First-principles data

| crystal | symmetry | method | result | lab value |
|---|---|---|---|---|
| MnTa₂ | I4/mcm | r²SCAN | mass density 14.29 g cm⁻³; crystal binding energy relative to isolated atoms 6.32 eV/atom; density of states at the Fermi level 0.925 per eV per atom | - |
| CTa₂Ti | P4/nmm | GGA-PBEsol | mass density 12.34 g cm⁻³; density of states at the Fermi level 0.74 per eV per atom | - |
| PSbZn | P4₁ | r²SCAN | mass density 4.83 g cm⁻³; E_compound − E_competing phases 95 meV atom⁻¹; crystal binding energy relative to isolated atoms 2.59 eV/atom | - |
| delta-chromium metal | - | r²SCAN | mass density 7.54 g cm⁻³; E_compound − E_competing phases 355 meV atom⁻¹; crystal binding energy relative to isolated atoms 3.13 eV/atom; density of states at the Fermi level 0.46 per eV per atom | density = 7.152 g/cm³ (Cr3Si type); Cr (bcc, Im-3m): cohesive energy = 395 kJ/mol |
| Hf₄In₅Ir₂ | P2/m | r²SCAN | mass density 12.07 g cm⁻³; E_compound − E_competing phases 29 meV atom⁻¹; crystal binding energy relative to isolated atoms 5.24 eV/atom; density of states at the Fermi level 0.35 per eV per atom | - |
| lutetium scandium oxide (LuScO₃) | P6₃cm | r²SCAN | mass density 6.89 g cm⁻³; E_compound − E_competing phases 45 meV atom⁻¹; crystal binding energy relative to isolated atoms 7.19 eV/atom | - |
| Ga₂P₄SnZn | P4̄2m | r²SCAN | mass density 4.34 g cm⁻³; crystal binding energy relative to isolated atoms 3.39 eV/atom | - |
| C₃Ta₅W | P3m1 | r²SCAN | mass density 15.30 g cm⁻³; E_compound − E_competing phases 41 meV atom⁻¹; crystal binding energy relative to isolated atoms 8.43 eV/atom; density of states at the Fermi level 0.24 per eV per atom | - |